First-principles data

- tetragonal Ti₄RuCoCu₂ [P4mm]: DFT (r2SCAN) lattice constant a 3.087 Å, lattice parameter c 11.91 Å
- tetragonal ordered In₀.₅Ga₀.₅N [P4̄m2], O substitutional on N (O(N)) (next to 4 In), 1 out of 16: DFT (r2SCAN) lattice constant a 3.347 Å, lattice parameter c 9.606 Å, ⟨d⟩ from the doped site to its 4 NNs 2.188 Å, relative change in volume per atom 0.676 %
- Ba2CuGa7 [Cmm2], Cd substituting for Ga (site 2 of 5), 1 in 21: DFT (r2SCAN) lattice constant a 6.337 Å, b 6.360 Å, lattice parameter c 10.94 Å, ⟨d⟩ from the doped site to its 5 NNs 2.802 Å, relative change in volume per atom 1.014 %
- orthorhombic Ca₂Rh₄Sn₃Sb [C222], Bi substitutional on Sn (Bi(Sn)) (4-fold site), 1 out of 9: DFT (r2SCAN) lattice constant a 6.379 Å, b 6.388 Å, lattice parameter c 10.58 Å, ⟨d⟩ from the doped site to its 4 NNs 2.685 Å, relative change in volume per atom 0.943 %
- Cd7ZnS2Se6 [Pm], Te substituting for S (next to 3 Cd and 1 Zn), 1 in 4: DFT (r2SCAN) lattice constant a 7.424 Å, b 4.272 Å, lattice parameter c 14.20 Å, ⟨d⟩ from the doped site to its 4 NNs 2.730 Å, relative change in volume per atom 2.249 %
- Ir7Co [Fm-3m], Ni substituting for Co, 1 in 4: DFT (r2SCAN) lattice constant a 7.639 Å, ⟨d⟩ from the doped site to its 12 NNs 2.702 Å, relative change in volume per atom -0.109 %
- A15 Nb₃Ge [Pm3̄n], Na substitutional on Ge (Na(Ge)), 1 out of 8: DFT (r2SCAN) lattice constant a 5.169 Å, ⟨d⟩ from the doped site to its 12 NNs 2.985 Å, relative change in volume per atom 1.287 %
- Sr2AgZn4Ga3 [C222], Pb substituting for Ga (5-fold site), 1 in 9: DFT (PBEsol) lattice constant a 6.222 Å, b 6.204 Å, lattice parameter c 10.60 Å, ⟨d⟩ from the doped site to its 5 NNs 2.793 Å, relative change in volume per atom 2.273 %
- hexagonal Mg₃Pt₃Zn₂ [P6₃/mcm]: DFT (r2SCAN) lattice constant a 7.688 Å, lattice parameter c 5.119 Å
- trigonal Sc₂Ir₃Ga [P3̄m1], In substitutional on Ga (In(Ga)), 1 out of 6: DFT (r2SCAN) lattice constant a 4.458 Å, lattice parameter c 10.94 Å, ⟨d⟩ from the doped site to its 8 NNs 2.784 Å, relative change in volume per atom 1.101 %
- orthorhombic ordered Hf₀.₂₅Zr₀.₇₅O₂ [C222]: DFT (r2SCAN) lattice constant a 5.669 Å, b 10.66 Å, lattice parameter c 5.669 Å
- monoclinic Sr₃In₄Ge₂ [C2/m]: DFT (r2SCAN) lattice constant a 12.21 Å, b 4.650 Å, lattice parameter c 9.448 Å, calculated density 5.606 g/cm3, avg. NN distance rNN 2.943 Å, lattice angle β of the conventional cell 106.7 degrees